Calculated properties

RPBE//r2SCAN+rVV10 predicts that the reaction NH2* + H2O2 → OOH* + NH3 (surface group's replacement) on amorphous Si2N2O with 1.7 NH2, 3.4 OH and 3.4 NH per nm² (1.18 nm² cell) (remark: not checked against measurements; its edge-sharing tetrahedra may be unusually reactive; one patch of a glass that a learned potential made) has a barrier height referenced to the adsorbed state of 1.22 eV, a transition state energy with respect to the isolated reactants of 1.00 eV and a reverse barrier from an intermediate of 1.26 eV.
PBEsol on r2SCAN geometries gives Y substituted at the Ta position in non-crystalline TaN (averaged over sites) (remark: not checked against measurements; a learned potential made the glass) a substitution energy with bulk Y and bulk Ta as reference states of -0.41 eV.
r2SCAN + spin-orbit coupling + Boltzmann transport with a constant mean free path gives Zr5Pb3Te (space group P63/mcm) (r2SCAN structure) (remark: the same calculation in r2SCAN missed its lab check) a low-field Hall coefficient R0 for H ∥ a at T = 295 K of 21.2 ×10⁻¹⁰ m³/C, a weak-field ordinary Hall constant at 295 K for a c-axis field (positive if hole-like) of -14.8 ×10⁻¹⁰ m³/C and a direction-averaged ordinary low-field Hall coefficient RH at 295 K (negative for electrons) of 9.20 ×10⁻¹⁰ m³/C.
r2SCAN+rVV10 predicts that wurtzite AlN with Y on 25% of the cation sites, with the dopants filling whole columns along c (stress-free, Al36Y12N48 cell) (remark: not checked against measurements) has a cell parameter a of 3.283 Å and a unit-cell edge c of 5.108 Å.
HSE06 on r2SCAN geometries gives a Zn atom (bonded to 4 O; 3.76 Å from the defect) at an O vacancy (charge 0; the missing O was bonded to 2 In and 1 Ga; nearest metals Ga at 1.4 Å, In at 1.7 Å, In at 2.3 Å, Ga at 3.3 Å and Zn at 3.8 Å) in InGaZnO4 in a low-density amorphous state at 4.75 g/cm³ (remark: such values missed their lab check; a learned potential made the glass) a ⁶⁷Zn NQCC (C_Q) of -28.4 MHz.
LDA gives anatase TiO2 with 1 B for Ti and 1 F for O in 8 formula units (lowest arrangement found, stress-free) (remark: the same calculation in r2SCAN+rVV10 missed its lab check; these methods wrongly put other TiO2 phases below rutile) an energy relative to rutile of 22.8 meV per formula unit.
r2SCAN-D4//ωB97X-D3(BJ) predicts that the gas-phase ion-pair formation e⁻ + YEtCl2 → YEtCl⁺ (rearranged) + Cl⁻ + e⁻ (remark: not checked against measurements) has a 0 K thermochemical threshold energy of 7.62 eV.
r2SCAN+rVV10 predicts that a 5-atom Mo cluster on θ-TaN(0001), with a full layer of NH in the places of the next N (unreacted with the surface) (remark: this method missed its lab check; a much lower form may have been missed; rests on an intact structure that is metastable against reacting with the surface; the program warned about an electronic state; the slab's magnetism may be an artefact; an idealized termination) has an energy of the heaped or upright form less the flat-lying form of -2.88 eV.